SevenNet-l3i5 (machine-learned potential) gives CuF<sub>6</sub>GaK<sub>2</sub> (No. 12) a formation energy of -2.44 eV per atom.
LDA predicts that BeGePAs (I212121) (remark: doubtful: it includes the strain energy of another functional's geometry) has a formation energy of -0.21 eV per atom.